PBEsol on HSE06 geometries predicts that an oxygen vacancy defect neighboring tin at the hafnium position in monoclinic HfO2 (charge -1, spin 1/2, on the O site with 3 Hf at a mean 2.08 Å, about C1 symmetry, nucleus: Sn with 3 O at 2.12 to 2.44 Å, part of the defect and with the most spin) has a Voronoi atomic spin population ρ of 0.347 electrons.